Computed values

HfPdGa2 (space group Pnma) was studied in r²SCAN, where its N(E_F) equals 0.15 per eV per atom.
Cs2CuH3 (space group P6_3/mmc) was studied in r²SCAN+rVV10, where its modulus of the hydrogen nuclear quadrupole coupling e²Qq/h equals 0.060 MHz and its highest NQR transition frequency for H equals 0.047 MHz.
Within HSE06, Pb2AcUS6 (space group R3) is found to have a calculated bandgap of 2.16 eV.
Within r²SCAN+U, MgTi2VO6 (space group R3) is found to have an electron effective mass in the ab plane of 3.6 m_e and an effective mass of electrons along the crystallographic c axis of 8.3 m_e.